| formula | case | theory | remark | result |
|---|---|---|---|---|
| amorphous In-Ga oxide (In:Ga = 3:1) | O atom (bonded to 3 In; 3.68 Å from the defect) at an O vacancy (charge +2; the missing O was bonded to 4 In; nearest metals In at 2.2 Å, In at 2.4 Å, In at 2.7 Å, In at 2.7 Å and In at 3.3 Å) | DFT-r2SCAN | such values missed their lab check; a learned potential made the glass; includes a lasting rearrangement of the glass | ¹⁷O NMR quadrupolar coupling parameter C_Q 6.06 MHz; ηQ 0.15 |
| a-In–Ga–Zn–O with cation ratio In:Ga:Zn = 1:1:2 | O atom (bonded to 2 In and 2 Zn; 2.61 Å from the defect) at an O vacancy (charge +2; the missing O was bonded to 4 In; nearest metals In at 2.3 Å, In at 2.4 Å, In at 2.4 Å, Zn at 2.8 Å and In at 3.3 Å) | LAK on r2SCAN geometries | such values missed their lab check; a learned potential made the glass; includes a lasting rearrangement of the glass | ¹⁷O NMR quadrupolar coupling parameter C_Q 2.64 MHz |
| a-In–Ga–Zn–O with cation ratio In:Ga:Zn = 5:1:3 | O atom (bonded to 3 In and 1 Zn; 2.48 Å from the defect) at interstitial H (charge +1; as a hydroxyl; nearest metals Zn at 2.6 Å, In at 2.6 Å, In at 2.7 Å, In at 2.7 Å and In at 2.8 Å) | HSE06 on r2SCAN geometries | such values missed their lab check; a learned potential made the glass; the sign means little, as η is near 1 | ¹⁷O NMR quadrupolar coupling parameter C_Q 2.04 MHz |
| amorphous In-Ga-Zn oxide (In:Ga:Zn = 3:2:1) | O atom (bonded to 2 In and 2 Ga; 2.82 Å from the defect) at an O vacancy with one H 3.5 Å away (charge -1; as H on metal; the missing O was bonded to 1 Ga and 3 Zn; the metals nearest to the vacant site are Zn at 1.5 Å, Ga at 1.7 Å, Zn at 2.0 Å, In at 3.3 Å and Ga at 3.5 Å) | LAK on r2SCAN geometries | such values missed their lab check; a learned potential made the glass; metals trap two of the electrons, and in HSE06 such forms are almost never as stable as charge +1 | ¹⁷O NMR quadrupolar coupling parameter C_Q 2.45 MHz |
| a-InGaO (In:Ga = 2:1) | O atom (bonded to 2 In and 2 Ga at 1.90 to 2.22 Å), defect-free, melt-quenched sample 8 | LAK on r2SCAN geometries | such values missed their lab check; a learned potential made the glass | ¹⁷O NMR quadrupolar coupling parameter C_Q 2.39 MHz |
| amorphous In-Zn oxide (In:Zn = 1:3) | O atom (bonded to 4 Zn; 2.63 Å from the defect) at an O vacancy holding one H (charge -1; as H on metal; the missing O was bonded to 1 In and 3 Zn; nearest metals In at 1.7 Å, Zn at 1.9 Å, Zn at 2.0 Å, Zn at 2.2 Å and Zn at 3.1 Å) | HSE06 on r2SCAN geometries | such values missed their lab check; a learned potential made the glass; it may ionize in a larger cell; metals trap two of the electrons, and in HSE06 such forms are almost never as stable as charge +1 | ¹⁷O NMR quadrupolar coupling parameter C_Q -2.58 MHz |
| a-InZnO (In:Zn = 1:1) | O atom (bonded to 2 In and 1 Zn; 3.52 Å from the defect) at an O vacancy holding one H (charge +1; as H on metal; the missing O was bonded to 3 In; nearest metals In at 1.9 Å, In at 2.3 Å, In at 2.6 Å, Zn at 3.3 Å and Zn at 3.3 Å) | LAK on r2SCAN geometries | such values missed their lab check; a learned potential made the glass; includes a lasting rearrangement of the glass | ¹⁷O NMR quadrupolar coupling parameter C_Q 4.93 MHz |
| a-In–Ga–Zn–O with cation ratio In:Ga:Zn = 1:2:1 | O atom (bonded to 3 Ga; 3.51 Å from the defect) at interstitial H (charge -1; as a hydroxyl; nearest metals Zn at 2.5 Å, Zn at 2.5 Å, Ga at 2.6 Å, Ga at 2.6 Å and Ga at 2.9 Å) | LAK on r2SCAN geometries | such values missed their lab check; a learned potential made the glass; metals trap two of the electrons, and in HSE06 such forms are almost never as stable as charge +1; includes a lasting rearrangement of the glass | ¹⁷O NMR quadrupolar coupling parameter C_Q 4.63 MHz |
| a-In–Ga–Zn–O with cation ratio In:Ga:Zn = 2:3:1 | O atom (bonded to 3 Ga; 3.51 Å from the defect) at interstitial H (charge +1; as a hydroxyl; nearest metals Ga at 2.3 Å, In at 2.6 Å, In at 2.7 Å, In at 2.9 Å and In at 2.9 Å) | LAK on r2SCAN geometries | such values missed their lab check; a learned potential made the glass | ¹⁷O NMR quadrupolar coupling parameter C_Q 5.61 MHz |
| amorphous Ga-Zn oxide (Ga:Zn = 5:1) | O atom (bonded to 3 Ga; 2.70 Å from the defect) at an O vacancy holding one H (charge +1; as H on metal; the missing O was bonded to 2 Ga and 1 Zn; nearest metals Ga at 2.0 Å, Ga at 2.0 Å, Zn at 2.6 Å, Ga at 3.1 Å and Ga at 3.3 Å) | HSE06 on r2SCAN geometries | such values missed their lab check; a learned potential made the glass | ¹⁷O NMR quadrupolar coupling parameter C_Q 5.00 MHz |
| a-InGaO (In:Ga = 1:2) | O atom (bonded to 1 In and 3 Ga; 3.17 Å from the defect) at interstitial H (charge -1; as a hydroxyl; nearest metals Ga at 2.5 Å, In at 2.7 Å, Ga at 2.8 Å, Ga at 3.0 Å and In at 3.1 Å) | DFT-r2SCAN | such values missed their lab check; a learned potential made the glass; metals trap two of the electrons, and in HSE06 such forms are almost never as stable as charge +1 | ¹⁷O NMR quadrupolar coupling parameter C_Q 2.63 MHz; ηQ 0.48 |
| a-In–Ga–Zn–O with cation ratio In:Ga:Zn = 2:1:2 | O atom (bonded to 2 In, 1 Ga and 1 Zn; 3.25 Å from the defect) at interstitial H (charge -1; as H on metal; nearest metals Zn at 1.6 Å, In at 1.9 Å, Ga at 3.4 Å, Zn at 3.5 Å and Zn at 3.5 Å) | DFT-r2SCAN | such values missed their lab check; a learned potential made the glass; usually not the lowest form at this charge | ¹⁷O NMR quadrupolar coupling parameter C_Q -1.99 MHz; ηQ 0.45 |
| a-In–Ga–Zn–O with cation ratio In:Ga:Zn = 1:3:2 | O atom (bonded to 2 Ga and 1 Zn; to 1 Ga and 2 Zn without the defect; 2.62 Å from the defect) at an O vacancy with one H 2.1 Å away (charge -1; as H on metal; the missing O was bonded to 1 In, 1 Ga and 1 Zn; the metals nearest to the vacant site are Zn at 1.5 Å, Ga at 1.6 Å, In at 2.4 Å, Ga at 3.1 Å and Zn at 3.3 Å) | DFT-r2SCAN | such values missed their lab check; a learned potential made the glass; the structure isn't a minimum in HSE06; metals trap two of the electrons, and in HSE06 such forms are almost never as stable as charge +1 | ¹⁷O NMR quadrupolar coupling parameter C_Q 5.66 MHz; ηQ 0.15 |
| amorphous In-Zn oxide (In:Zn = 2:1) | O atom (bonded to 4 In; to 3 In without the defect; 3.92 Å from the defect) at an O vacancy (charge 0; the missing O was bonded to 3 In and 1 Zn; nearest metals Zn at 1.8 Å, In at 1.8 Å, In at 2.5 Å, In at 2.7 Å and Zn at 3.8 Å) | HSE06 on r2SCAN geometries | such values missed their lab check; a learned potential made the glass | ¹⁷O NMR quadrupolar coupling parameter C_Q 2.39 MHz |
| a-In–Ga–Zn–O with cation ratio In:Ga:Zn = 1:4:1 | O atom (bonded to 3 Ga; 2.76 Å from the defect) at an O vacancy holding one H (charge -1; as H on metal; the missing O was bonded to 1 In, 1 Ga and 1 Zn; nearest metals Ga at 1.7 Å, In at 2.0 Å, Zn at 2.2 Å, Ga at 3.2 Å and Ga at 3.7 Å) | DFT-r2SCAN | such values missed their lab check; a learned potential made the glass; metals trap two of the electrons, and in HSE06 such forms are almost never as stable as charge +1 | ¹⁷O NMR quadrupolar coupling parameter C_Q 6.13 MHz; ηQ 0.17 |
| a-InZnO (In:Zn = 5:1) | O atom (bonded to 2 In and 2 Zn; 3.95 Å from the defect) at interstitial H (charge +1; as a hydroxyl; nearest metals In at 2.6 Å, In at 2.6 Å, In at 2.6 Å, In at 2.8 Å and Zn at 2.8 Å) | HSE06 on r2SCAN geometries | such values missed their lab check; a learned potential made the glass; includes a lasting rearrangement of the glass; the sign means little, as η is near 1 | ¹⁷O NMR quadrupolar coupling parameter C_Q 2.65 MHz |
| amorphous In-Ga-Zn oxide (In:Ga:Zn = 2:1:1) | O atom (bonded to 3 In and 1 Zn at 2.05 to 2.23 Å), defect-free, quenched sample 8 | LAK on r2SCAN geometries | such values missed their lab check; a learned potential made the glass | ¹⁷O NMR quadrupolar coupling parameter C_Q -1.87 MHz |
| amorphous In-Ga-Zn oxide (In:Ga:Zn = 5:1:6) | O atom (of a hydroxyl; neighbours Zn at 1.98 Å (which has 4 O), Zn at 2.15 Å (4 O), In at 2.16 Å (5 O); H at 0.979 Å; 0.98 Å from the defect) at interstitial H (charge -1; as a hydroxyl; nearest metals Zn at 2.3 Å, Zn at 2.4 Å, Zn at 2.5 Å, In at 2.9 Å and Zn at 2.9 Å) | DFT-r2SCAN | such values missed their lab check; a learned potential made the glass; it may ionize in a larger cell; metals trap two of the electrons, and in HSE06 such forms are almost never as stable as charge +1; includes a lasting rearrangement of the glass | ¹⁷O NMR quadrupolar coupling parameter C_Q -5.65 MHz; ηQ 0.66 |
| amorphous In-Ga-Zn oxide (In:Ga:Zn = 1:3:6) | O atom (bonded to 2 Ga and 1 Zn; 2.87 Å from the defect) (the lower in coupling of 2 such) at an O vacancy holding one H (charge +1; as H on metal; the missing O was bonded to 1 Ga and 3 Zn; nearest metals Ga at 1.8 Å, Zn at 2.0 Å, Zn at 2.3 Å, Zn at 2.8 Å and Ga at 3.4 Å) | DFT-r2SCAN | such values missed their lab check; a learned potential made the glass | ¹⁷O NMR quadrupolar coupling parameter C_Q 4.86 MHz; ηQ 0.42 |
| amorphous In-Zn oxide (In:Zn = 1:2) | O atom (bonded to 2 In and 2 Zn at 1.94 to 2.41 Å), defect-free, quenched sample 4 | r2SCAN with semicore states | such values missed their lab check; a learned potential made the glass | ¹⁷O NMR quadrupolar coupling parameter C_Q -2.45 MHz |
| amorphous Ga-Zn oxide (Ga:Zn = 1:2) | O atom (bonded to 1 Ga and 3 Zn; 2.98 Å from the defect) at an O vacancy holding one H (charge -1; as H on metal; the missing O was bonded to 1 Ga and 3 Zn; nearest metals Zn at 1.7 Å, Ga at 1.9 Å, Zn at 1.9 Å, Zn at 2.0 Å and Zn at 3.5 Å) | HSE06 on r2SCAN geometries | such values missed their lab check; a learned potential made the glass; it may ionize in a larger cell; metals trap two of the electrons, and in HSE06 such forms are almost never as stable as charge +1 | ¹⁷O NMR quadrupolar coupling parameter C_Q -3.23 MHz |
| Ga₂O₃ in the amorphous phase | O atom (bonded to 3 Ga; 2.34 Å from the defect) at an O vacancy with one H 3.0 Å away (charge -1; as H on metal; the missing O was bonded to 3 Ga; the metals nearest to the vacant site are Ga at 1.5 Å, Ga at 1.8 Å, Ga at 2.3 Å, Ga at 3.2 Å and Ga at 3.5 Å) | HSE06 on r2SCAN geometries | such values missed their lab check; a learned potential made the glass; metals trap two of the electrons | ¹⁷O NMR quadrupolar coupling parameter C_Q 6.48 MHz |
| amorphous Ga-Zn oxide (Ga:Zn = 1:5) | O atom (bonded to 1 Ga and 2 Zn; 2.75 Å from the defect) at an O vacancy holding one H (charge -1; as H on metal; the missing O was bonded to 4 Zn; nearest metals Zn at 1.6 Å, Zn at 1.7 Å, Zn at 1.7 Å, Zn at 2.2 Å and Zn at 3.5 Å) | HSE06 on r2SCAN geometries | such values missed their lab check; a learned potential made the glass; metals trap two of the electrons, and in HSE06 such forms are almost never as stable as charge +1; the sign means little, as η is near 1 | ¹⁷O NMR quadrupolar coupling parameter C_Q -5.06 MHz |
| amorphous Ga-Zn oxide (Ga:Zn = 1:1) | O atom (bonded to 1 Ga and 2 Zn; 3.57 Å from the defect) at an O vacancy (charge +2; the missing O was bonded to 3 Ga; nearest metals Ga at 1.8 Å, Ga at 1.8 Å, Ga at 2.3 Å, Zn at 3.3 Å and Zn at 3.4 Å) | LAK on r2SCAN geometries | such values missed their lab check; a learned potential made the glass; includes a lasting rearrangement of the glass | ¹⁷O NMR quadrupolar coupling parameter C_Q 3.98 MHz |